Within DFT (PBE), BiFO [I4mm, #107] is found to have a density of 8.27 g/cm³, an energy above competing phases of 48 meV/atom and a cohesive energy of 4.02 eV/atom. As measured, BiFO (zavaritskite, P4/nmm) has a density of 9 g/cm³ (synthetic).
Within r2SCAN meta-GGA, Fe3AlC [R-3m] is found to have a volume of 11.1 Å³/atom.
Within r2SCAN+U, CaCoCs₂O₄ [P2₁/m, #11] is found to have a volume of 19.7 Å³/atom.
Cu₂Mo₂Ti₃Zr₅ [P4/mmm, #123] was studied in r2SCAN meta-GGA, where its density equals 6.97 g/cm³, its cohesive energy equals 5.18 eV/atom and its states at Fermi level equals 1.21 per eV per atom.
Within HSE06 hybrid DFT, Na₅NbO₈Sm₂ [C2/m, #12] is found to have a formation energy of -2.48 eV/atom.
Cl₅KTl₂Zn [P2₁, #4] was studied in r2SCAN+rVV10, where its volume equals 26.4 Å³/atom.
POBr3 [Pnma] was studied in HSE06+D3, where its calculated least direct gap equals 4.70 eV and its density equals 3.33 g/cm³. When POBr3 (phase not stated) is measured, the density is 3.428 g/cm³ (90 K).
Within DFT (PBE), CrNa₂Se₄Si [Pc, #7] is found to have a volume of 27.5 Å³/atom.
Within r2SCAN+U, Lu₃Ni₂O₉Ta [P2₁2₁2₁, #19] is found to have a density of 9.51 g/cm³ and an energy above competing phases of 40 meV/atom.
Within r2SCAN meta-GGA, Ge₃PdSr [I4mm, #107] is found to have a density of 6.62 g/cm³, an energy above competing phases of -26 meV/atom and a states at Fermi level of 0.34 per eV per atom.
B₂₇Bi₈F₉O₃₆ [P1, #1] was studied in r2SCAN+rVV10, where its formation energy equals -2.34 eV/atom.
Bi₄Cl₅O₈Y₃ [P4mm, #99] was studied in r2SCAN+rVV10, where its energy above competing phases equals 45 meV/atom.